HSE06@PBE predicts that SnMgSi2N4 (Cm) has a computed band gap of 1.61 eV. MACE-MPA-0+D3(BJ) (machine-learned potential) gives a freestanding sheet of Bi2SeTe2 a formation energy of -0.25 eV per atom. TPSS predicts that VS2 (I-42d) has a largest spin moment on one atom of 1.142 μB. SevenNet-l3i5 (machine-learned potential) gives TiTaV2C4 (P2/c) (2 + 2 superlattice) a bulk modulus of 287 GPa. SevenNet-0 (machine-learned potential) predicts that Pb4C2SnGe (P3m1) (2 + 2 superlattice) has a formation energy of 0.94 eV per atom. PBE0@PBE gives a sheet of GaTe (two layers, parallel, Te over Te) a computed band gap of 2.33 eV. DFT (r2SCAN) gives Al2ScLaO6 (P4/mmm) (2 + 2 superlattice) a mean electron effective mass of 0.95 electron masses. GLLB-SC predicts that wurtzite AlAs (P6_3mc) has a hole mass (harmonic mean over directions) of 0.319 m_e. rev-vdW-DF2 gives a freestanding sheet of MoTe2 (two layers, parallel, Te over Mo) (remark: doubtful) a binding energy of the two layers of 0.321 J/m². CHGNet 0.3.0 (machine-learned potential) gives AlInP2 (Pmc2_1) a volume of 23.1 Å³ per atom. PET-OMat-S (machine-learned potential) gives Nb3CN2 (P-6m2) a bulk modulus of 296 GPa. DFT-PBEsol predicts that HfSnGeSiO8 (P2) (2 + 2 superlattice) has a mean electron effective mass of 0.39 electron masses. DFT (r2SCAN) gives KGeSb (P6_3mc) an elastic constant C33 of 45.33 GPa, an elastic constant C44 of 16.09 GPa, a Poisson's ratio (Hill average) of 0.233, a longitudinal speed of sound in a polycrystal of 3.657 km/s, a transverse speed of sound in a polycrystal of 2.157 km/s and an elastic Debye temperature of 223.8 K. DFT (LDA) gives PdRh (P4/mmm) (1 + 1 superlattice) a computed band gap of 0.00 eV. DFT-PBE predicts that NbTaN2 (P321) has a density of states within about 0.4 eV of the Fermi level of 0.118 states/eV per atom. HSE06@PBE gives a freestanding sheet of PbSe (two layers, turned 180°, Pb over a hollow) a computed band gap of 0.85 eV. DFT-PBEsol gives Ni2CrMnAs2 (Pmm2) (1 + 1 superlattice) a density of 8.140 g/cm³, a mean distance to the nearest neighbour of 2.343 Å, a lattice constant a of 3.545 Å, a lattice constant b of 3.566 Å, a lattice constant c of 6.038 Å and a mean distance from Mn to its 9 nearest neighbours of 2.484 Å. DFT-PBE predicts that SnMnCu2Se2S2 (Fmm2) (1 + 1 superlattice) has a net magnetic moment of 0.61 μB per atom. rSCAN predicts that a freestanding sheet of HfSSe (two layers, parallel, S over Se) has a computed smallest direct gap of 1.817 eV. PBE+D3(BJ) gives a sheet of MoSSe (two layers, parallel, S over Mo) a binding energy of the two layers of 0.535 J/m². DFT-PBEsol predicts that PbSi2Ge3 (Imm2) has a density of states within about 0.4 eV of the Fermi level of 0.099 states/eV per atom. DFT-PBEsol gives CdHgZn2S2Se2 (P3m1) (2 + 2 superlattice) a hole mass (harmonic mean over directions) of 0.223 m_e. DFT-PBEsol gives In2IBr (Amm2) (1 + 1 superlattice) a mean electron effective mass of 0.22 electron masses. PBE+D3(BJ) gives a freestanding sheet of InSe (two layers, turned 180°, Se over Se) a computed band gap of 1.20 eV.